First-principles data

| Crystal | Symmetry | Theory | Volume [Å³ per atom] |
|---|---|---|---|
| SrCu2TiS4 | I222 | DFT (r2SCAN) | 21.2 |